First-principles data

When AgPt3O4 (silver platinum oxide) (Pm-3n) is calculated with DFT-r2SCAN, the magnetic moment is 0.0 μB/atom.

We ran DFT-r2SCAN on CsSc3Th2Se6 (cesium scandium thorium selenide) (R-3m) and found that its magnetic moment is 0.0 μB/atom.

When La6UN8 (lanthanum uranium nitride) (Fm-3m) is calculated with DFT-r2SCAN, the magnetic moment is 0.0 μB/atom.

When intermetallic WMo14 (I4/m) is calculated with DFT-r2SCAN, the magnetic moment is 0.0 μB/atom.

When CrRhO3 (chromium rhodium oxide) (R-3) is calculated with r²SCANh, the magnetic moment is 0.0 μB/atom.

We ran r²SCANh on Y3Ta12NbO36 (P1) (remark: the magnetic order is undecided) and found that its magnetic moment is 0.0 μB/atom.

We ran DFT-r2SCAN on Mn8Sn5 (Pnma) (remark: the magnetic order is undecided) and found that its magnetic moment is 0.0 μB/atom.

We ran DFT-r2SCAN on WBAs (Cmcm) and found that its magnetic moment is 0.0 μB/atom.

When Zr3Al2C2 (zirconium aluminum carbide) (R-3m) is calculated with DFT-r2SCAN (remark: the magnetic order is undecided), the magnetic moment is 0.1 μB/atom.

We ran r²SCAN+rVV10 on Pb2Sc7N6 (lead scandium nitride) (P63/mmc) and found that its magnetic moment is 0.0 μB/atom.

When HfLuSr3O5N (Cc) is calculated with DFT-r2SCAN, the magnetic moment is 0.0 μB/atom.

When MgBiTlLi2Se4 (R3m) is calculated with DFT-r2SCAN, the magnetic moment is 0.0 μB/atom.